W3Ta2S8Se2 [Cm], isolated sheet, 2-layer stack
functional: r²SCAN+D3(BJ)
calculated bandgap: 0.0 eV

Nb6CP2 [C2/m], neutral Nb vacancy (14-fold site), 27-atom supercell
functional: r2SCAN
electronic DOS in a window of about ±0.4 eV centered on the Fermi energy: 0.463 states/eV per atom

Al2Te5 [I4/m]
functional: r2SCAN
enthalpy of formation: -0.4 eV per atom

zinc-blende InSb [F-43m], Gd-on-In substitution, x_Gd = 6.25%
functional: r2SCAN
calculated widest band gap in the vicinity of the Fermi level: 0.266 eV
calculated energy gap between occupied and unoccupied states: 0.266 eV
lab value: undoped InSb (sphalerite, F-43m): band gap = 0.18 eV (at Γ)

WSi2C3 [Imm2], (010) surface, 14.3 Å thick layer
functional: HSE06
electronic DOS in a window of about ±0.2 eV centered on the Fermi energy: 0.174 states/eV per atom

In3Ga5Se4S4 [P1], As substituting for S (site 2 of 4), 1 in 8
functional: HSE06+D3(BJ)
remark: doubtful
total spin moment m_s of the cell: 0.500 μB
largest local magnetic moment (spin contribution): 0.140 μB

ordered Cs0.25K0.75VN2 [P-4m2]
functional: WC
volume: 18 A^3/atom

Al5NiCuRu3 [Pm]
functional: r2SCAN
electronic DOS in a window of about ±0.4 eV centered on the Fermi energy: 0.261 states/eV per atom